Q: What does DFT-LDA give for Na3AlF6 in I4/mmm (at 20 GPa) (remark: doubtful)?
A: The directional harmonic mean hole mass ⟨1/m_h*⟩⁻¹ is 4.553 m₀.

Q: What does PET-OMat-S (machine-learned potential) give for intermetallic FeAl4 in I4/m?
A: The isotropic shear modulus μ (Hill approximation) is 46.05 GPa, the aggregate Young's modulus Y (VRH) is 122.1 GPa, the elastic stiffness c11 is 184.8 GPa, the elastic stiffness c12 is 73.83 GPa, the elastic stiffness c13 is 92.56 GPa and the elastic stiffness c33 is 165.2 GPa.

Q: What does hybrid DFT (HSE06) give for dipotassium disulfide in P6_3/mmc (starting prototype: NiAs)?
A: The calculated E_g is 0.00 eV.

Q: What does DFT (PBEsol) give for the strontium bismuth tin oxide SrBi2SnO6 in R3 (-0.8% isotropic strain within the (10-10) plane)?
A: The volume per atom is 15.4 Å3/atom.

Task: estimate the DFT (r2SCAN) result for the cesium beryllium antimonide CsBe4Sb3 in P4/mmm.
Answer: DOS near E_F (about ±0.2 eV) 0.043 states/eV per atom, isotropic shear modulus μ (Hill approximation) 21.63 GPa, aggregate Young's modulus Y (VRH) 54.34 GPa, elastic stiffness c11 92.23 GPa, elastic stiffness c12 10.48 GPa and elastic stiffness c13 20.00 GPa

Task: estimate the AM05 result for the barium nickel bismuth oxide Ba4NiBiO8 in Cmmm (+1.5% uniaxial strain parallel to [001]).
Answer: DOS near E_F (about ±0.4 eV) 0.370 states/eV per atom

Q: What does DFT (r2SCAN) give for the zinc indium sulfide Zn5In2S8 in I-4m2?
A: The electron band mass is 0.20 m₀.

Q: What does HSE06@PBE give for InAl5P6 in C222 (-2.25% biaxial strain in the (001) plane)?
A: The calculated lowest direct band-gap energy E_dir is 2.393 eV.

Task: estimate the DFT-LDA result for Zr6C2O in P42/mnm (remark: doubtful: it includes the strain energy of another functional's geometry).
Answer: formation energy from the elements -1.14 eV per atom

Q: What does DFT (r2SCAN) give for intermetallic WRu2Ni3Al4 in P4mm?
A: The mass density is 8.758 g cm⁻³, the average nearest-neighbor distance is 2.521 Å, the lattice constant a is 2.932 Å, the unit-cell parameter c is 14.78 Å and the average nearest-neighbor distance at the 14-coordinate W site is 2.799 Å.

Task: estimate the SOGGA result for the platinum nickel silicide Pt2NiSi3 in R3m (-2% isotropic strain within the (11-20) plane).
Answer: DOS near E_F (about ±0.2 eV) 0.413 states/eV per atom

Task: estimate the AM05 result for silver(II) sulfate in I-4 (remark: doubtful: a missing or small moment may come from starting with too little spin, or none).
Answer: DOS near E_F (about ±0.2 eV) 0.604 states/eV per atom

Q: What does vdW-DF give for VSb3S8 in R-3m?
A: The net spin moment is 0.13 μ_B/atom.

Q: What does r2SCAN+D3(BJ) give for lead sulphide in Pm-3m (at 3 GPa)?
A: The DOS near E_F (about ±0.2 eV) is 0.284 states/eV per atom and the Fermi velocity averaged over the Fermi surface is 4.746 10⁵ m/s.

Task: estimate the hybrid DFT (HSE06) result for the strontium zirconium titanium oxide SrZrTi2O7 in C2.
Answer: calculated lowest direct band-gap energy E_dir 5.672 eV

Task: estimate the DFT-LDA result for carbon tetraiodide in I-42m.
Answer: volume per atom 32.7 Å3/atom

Measurements on Co2B (Al2Cu type, I4/mcm) find a saturation moment per atom of 0.507 μB (bulk magnetic measurements).
Task: estimate the DFT-LDA result for dicobalt boride in P6_3/mmc.
Answer: net spin moment 0.34 μ_B/atom

Q: What does DFT (PBEsol) give for the barium titanium oxide Ba3Ti2O7 in Imm2?
A: The electron band mass is 0.77 m₀.

Q: What does DFT (PBEsol) give for intermetallic CaLa2Zn6 in P6/mmm (-0.75% uniaxial strain parallel to [0001])?
A: The DOS near E_F (about ±0.2 eV) is 0.776 states/eV per atom.

Q: What does N12-SX give for SnZnSi2O6 in R3 (cell parameters taken from SnZnGe2O6) (remark: doubtful: the result may have an error that comes from the set-up or the analysis)?
A: The median energy of optical transitions is 9.916 eV.

Q: What does DFT (PBEsol) give for the calcium zinc oxide CaZn7O12 in Im-3?
A: The volume per atom is 10.2 Å3/atom.

Q: What does DFT-LDA give for MgLi2SiS4 in I-42m?
A: The bulk modulus B is 49 GPa.

Task: estimate the DFT-LDA result for intermetallic MgTaAu6 in P4/mmm.
Answer: calculated E_g 0.00 eV

Q: What does HSEsol give for Ga5InN6 in P2/m (on the lattice of Sc5InN6) (remark: doubtful: a control may not isolate what it is meant to, or may not be quite as described)?
A: The calculated lowest direct band-gap energy E_dir is 1.258 eV.